Simulation summary

Crystal, Space group, Theory, Result
Nb2SiS10, "P21212, orthorhombic", r²SCAN+rVV10, nearest neighbours (S–S) 2.05 Å; nearest neighbours (Si–S) 2.08 Å; nearest neighbours (Nb–S) 2.50 Å
CrSn(SO4)2, C2/m, r²SCAN+U, mean Bader basin volume (Cr) 10.3 Å³; mean Bader basin volume (Sn) 20.5 Å³; mean Bader basin volume (S) 3.6 Å³; mean Bader basin volume (O) 15.2 Å³
Rh4AgIn5, "P4/mmm, tetragonal", DFT (r2SCAN), field gradient Vzz (Ag) 2.99 ×10²¹ V/m²; field gradient's asymmetry (Ag) 0.00
IrZnB, "P21/m, monoclinic", DFT (r2SCAN), nearest neighbours (B–B) 1.92 Å; nearest neighbours (Ir–B) 2.16 Å; nearest neighbours (Zn–B) 2.32 Å
Sc4HfPt5, "P4/mmm, tetragonal", DFT (r2SCAN), states at the Fermi level 0.65 per eV per atom
MoPt2GeSi2, Pmc21, DFT (r2SCAN), "electrons per atom (filled shells, Mo 4d) 5.6; band centre from the Fermi level (filled shells, Mo 4d) -2.91 eV; electrons per atom (filled shells, Pt 5d) 8.9; band centre from the Fermi level (filled shells, Pt 5d) -4.57 eV; electrons per atom (filled shells, Ge 4s) 1.3; band centre from the Fermi level (filled shells, Ge 4s) -9.66 eV"
CsKGeTeS2, C2/m, hybrid DFT (HSE06), calculated least direct gap 2.64 eV; calculated band gap with spin-orbit coupling 2.32 eV; calculated least direct gap with spin-orbit coupling 2.46 eV
Cu3TiCl2F6, "P-1, triclinic", r²SCAN+U, mean Bader basin volume (Cu) 15.1 Å³; mean Bader basin volume (Ti) 6.5 Å³; mean Bader basin volume (Cl) 30.7 Å³; mean Bader basin volume (F) 14.9 Å³
CeMnH5, Cmcm, DFT (r2SCAN), states at the Fermi level per eV per atom of its element (Ce 5d) 0.032; states at the Fermi level per eV per atom of its element (Ce 4f) 0.85; states at the Fermi level per eV per atom of its element (Mn 3d) 0.13; states at the Fermi level per eV per atom of its element (H 1s) 0.002
MgMn2O4, I41/a, r²SCAN+U, field gradient Vzz (Mg) 0.028 ×10²¹ V/m²; field gradient's asymmetry (Mg) 0.00; quadrupole coupling size (Mg) 0.136 MHz; highest NQR line (Mg) 0.041 MHz; field gradient Vzz (Mn) -2.22 ×10²¹ V/m²; field gradient's asymmetry (Mn) 0.78
FeCo5In4, P4/mmm, DFT (r2SCAN), field gradient Vzz (Fe) 0.63 ×10²¹ V/m²; field gradient's asymmetry (Fe) 0.00
Fe5Nb(PO4)6, "P1, triclinic", r²SCAN+U shifted to the HSE06 gap, calculated onset above band gap 0.01 eV; onset of direct absorption at 10 per μm 3.74 eV; direct absorption at 589 nm 0.00 per μm; efficiency of an ideal solar cell 0.5 μm thick by direct absorption 8.0 %
Ni2Zr3B2N3, I4/mmm, DFT (r2SCAN), volume 10.6 Å³ per atom
Cs3CuHg2F9, "C2/m, monoclinic", r²SCAN+U, largest spin moment within a sphere 0.79 μB
BaMgZnV2O8, "Iba2, orthorhombic", DFT (r2SCAN), "electrons per atom (filled shells, O 2p) 5.0; band centre from the valence band top (filled shells, O 2p) -2.11 eV"
Mn2Zn, I4/mmm, DFT (r2SCAN), nearest neighbours (Mn–Mn) 2.64 Å; nearest neighbours (Mn–Zn) 2.65 Å
CaY2MgO, "P4/mmm, tetragonal", DFT (r2SCAN), states at the Fermi level 0.79 per eV per atom
MoMn2GeN, "P4/mbm, tetragonal", DFT (r2SCAN), net moment 0.00 μB per atom
MnSO4·H2O, C2/c, hybrid DFT (HSE06), sizes of the largest moments within atomic spheres (Mn) 4.26 μB
Na3Li2RuO6, "C2/m, monoclinic", DFT (r2SCAN), volume 10.2 Å³ per atom
Ce3Cu3Sb4, "I-43d, cubic", DFT (r2SCAN), field gradient Vzz (Cu) -0.59 ×10²¹ V/m²; field gradient's asymmetry (Cu) 0.11; quadrupole coupling size (Cu) 3.11 MHz; highest NQR line (Cu) 1.56 MHz; field gradient Vzz (Sb) -18.0 ×10²¹ V/m²; field gradient's asymmetry (Sb) 0.01
BaAu8Bi3, "P3m1, trigonal", DFT (r2SCAN), states at the Fermi level per eV per atom of its element (Ba 5d) 0.25; states at the Fermi level per eV per atom of its element (Au 5d) 0.048; states at the Fermi level per eV per atom of its element (Bi 6s) 0.017; states at the Fermi level per eV per atom of its element (Bi 6p) 0.32
Ti3Pt3Zn2, Immm, DFT (r2SCAN), energy of formation -0.78 eV per atom
Ir2ZnB, "P63/mmc, hexagonal", DFT (r2SCAN), wavelength (dip in reflectance) 680 nm; reflectance (dip in reflectance) 51 %